First-principles data

compound & symmetry & case & method & remark & γ$_{surf}$ [J/m2] \\
\hline
rhombohedral germanium telluride & - & (11-20) slab, 10.6 Å thick & MS2 & doubtful: it includes the strain energy of another functional's geometry & 0.39 \\
CoCuAl & F-43m & (110) surface, 9.7 Å film & LDA & doubtful: it includes the strain energy of another functional's geometry & 1.61 \\